Task: estimate the Boltzmann equation in r2SCAN+U result for CoCr(BO3)2 (R-3) (temperature: 300).
Answer: average phonon linewidth-to-frequency ratio at 300 K from the Boltzmann transport equation with r2SCAN+U 0.61 % and off-diagonal share of the phonon thermal conductivity at 300 K in an r2SCAN+U BTE calculation 0.60 %

Q: What does Boltzmann equation in r2SCAN+U give for NiGe(BO3)2 (R-3) (temperature: 300)?
A: The average phonon linewidth-to-frequency ratio at 300 K from the Boltzmann transport equation with r2SCAN+U is 0.86 % and the off-diagonal share of the phonon thermal conductivity at 300 K in an r2SCAN+U BTE calculation is 1.30 %.

Task: estimate the Boltzmann equation in r2SCAN+U result for iron fluoride (FeF4) (C2/c) (temperature: 300).
Answer: average phonon linewidth-to-frequency ratio at 300 K from the Boltzmann transport equation with r2SCAN+U 4.82 % and off-diagonal share of the phonon thermal conductivity at 300 K in an r2SCAN+U BTE calculation 42.63 %

Task: estimate the Boltzmann equation in r2SCAN+U result for silver manganese vanadium oxide (AgMnVO5) (Pbam) (temperature: 300).
Answer: average phonon linewidth-to-frequency ratio at 300 K from the Boltzmann transport equation with r2SCAN+U 2.67 % and off-diagonal share of the phonon thermal conductivity at 300 K in an r2SCAN+U BTE calculation 16.34 %

Task: estimate the Boltzmann equation in r2SCAN+U result for magnesium vanadium oxide (Mg4VO5) (R-3m) (temperature: 300).
Answer: average phonon linewidth-to-frequency ratio at 300 K from the Boltzmann transport equation with r2SCAN+U 0.84 %

Task: estimate the Boltzmann equation in r2SCAN+U result for magnesium nickel oxide (Mg4NiO5) (R-3m) (temperature: 300).
Answer: average phonon linewidth-to-frequency ratio at 300 K from the Boltzmann transport equation with r2SCAN+U 0.86 %

Q: What does Boltzmann equation in r2SCAN+U give for magnesium nickel oxide (Mg2NiO3) (P-3m1) (temperature: 300)?
A: The average phonon linewidth-to-frequency ratio at 300 K from the Boltzmann transport equation with r2SCAN+U is 0.95 % and the off-diagonal share of the phonon thermal conductivity at 300 K in an r2SCAN+U BTE calculation is 1.47 %.

Q: What does Boltzmann equation in r2SCAN+U give for Sr3PbCu8O8 (P-1) (temperature: 300)?
A: The average phonon linewidth-to-frequency ratio at 300 K from the Boltzmann transport equation with r2SCAN+U is 8.18 %.

Q: What does Boltzmann equation in r2SCAN+U give for magnesium iron aluminum oxide (Mg2FeAl3O8) (Imm2) (temperature: 300)?
A: The average phonon linewidth-to-frequency ratio at 300 K from the Boltzmann transport equation with r2SCAN+U is 0.70 % and the off-diagonal share of the phonon thermal conductivity at 300 K in an r2SCAN+U BTE calculation is 1.96 %.